DFT results

Crystal	Space group	Functional	Remark	Energy of mixing from Cs4IrO4 and Cs4IrS4 in the C2/m structure [meV/atom]
Cs4 Ir1 O3 S1	Cm, No. 8	DFT-LDA	doubtful: it includes the strain energy of another functional's geometry	26.15